Calculated properties

Calculations on a free-standing (110) slab of monoclinic (P21/c) ZrO2 with 8 cation layers (with 1 adsorbed HCl per face in a 39 Å² surface unit cell) with r2SCAN+rVV10 (remark: not checked against measurements) yield an out-of-plane distance between metal-ion layers 1 and 2, numbered from each free surface and averaged over the two of 1.382 angstrom, an out-of-plane distance between metal-ion layers 2 and 3, numbered from each free surface and averaged over the two of 2.201 angstrom, an out-of-plane distance between metal-ion layers 3 and 4, numbered from each free surface and averaged over the two of 1.481 angstrom and an out-of-plane distance between metal-ion layers 4 and 5, numbered from each free surface and averaged over the two of 2.154 angstrom.